| Compound | Case | Functional | Remark | Result |
|---|---|---|---|---|
| OH-terminated amorphous SiO$_2$ (4.1 OH nm⁻²) | reaction [C4H11O2Si]* + Mo(CO)6 → [C4H11O2Si]Mo(CO)5* + CO at a full inhibitor layer of butyltrihydroxysilane (bound by Si(nBu)(OH)3 + H* → SiC4H11O2* + H2O; 2.8 per nm²), 1.45 nm² cell | r²SCAN+rVV10 | an unconfirmed saddle; one patch of a glass that a learned potential made; the slab has a lower form | TS bond length of the reacting Mo–O pair 2.66 Å; TS bond length of the reacting Mo–C pair 2.73 Å |
| clean tungsten (110) surface | reaction [C5H7O2]* + MoOF4 → F* + [C5H7O2]MoOF3* at a full inhibitor layer of acetylacetone (enol) (bound by Hacac → C5H7O2* + ½ H2; 2.7 per nm²), 1.48 nm² cell | r²SCAN+rVV10 | an unconfirmed saddle | TS bond length of the reacting Mo–O pair 2.26 Å; TS bond length of the reacting Mo–F pair 2.63 Å; TS bond length of the reacting F–W pair 2.15 Å |
| OH-terminated amorphous Al$_2$O$_3$ (7.2 OH nm⁻²) | reaction [CHO2]* + MoO2Cl2 → Cl* + [CHO2]MoO2Cl* at a full inhibitor layer of HCOOH (bound by HCOOH + OH* → CHO2* + H2O; 4.5 per nm²), less one molecule per cell,, 1.11 nm² cell | r²SCAN+rVV10 | one patch of a glass that a learned potential made; other bonds change too; the slab has a lower form | TS bond length of the reacting Mo–O pair 2.14 Å; TS bond length of the reacting Cl–Al pair 2.26 Å; TS bond length of the reacting Mo–Cl pair 2.96 Å |
| amorphous Si$_3$N$_4$ with 4.3×10¹⁴ cm⁻² NH$_2$ and 4.3×10¹⁴ cm⁻² NH | reaction [C6H5O]* + MoO2Cl2 → Cl* + [C6H5O]MoO2Cl at a full inhibitor layer of phenol (bound by phenol → C6H5O* + H*; 1.7 per nm²), 1.16 nm² cell | r²SCAN+rVV10 | one patch of a glass that a learned potential made; the slab has a lower form | TS bond length of the reacting Mo–O pair 2.36 Å; TS bond length of the reacting Cl–Si pair 2.22 Å; TS bond length of the reacting Mo–Cl pair 3.14 Å; TS bond length of the reacting O–Si pair 1.91 Å |
| clean molybdenum (110) surface | reaction [C4H7O]* + Mo(CO)6 → [C4H7O]Mo(CO)5* + CO at a full inhibitor layer of butanal (bound by butanal → C4H7O* + ½ H2; 5.9 per nm²), less one molecule per cell,, 1.54 nm² cell | r²SCAN+rVV10 | an unconfirmed saddle | TS bond length of the reacting Mo–O pair 2.87 Å; TS bond length of the reacting Mo–C pair 3.17 Å |